DFT results

Cd6S5Se in P-4m2; Stillinger-Weber (force field); B0 60 GPa
aluminium antimonide; MACE-MPA-0 (machine-learned potential); B0 54 GPa; vs lab value: bulk modulus 59.2 GPa (298 K, adiabatic)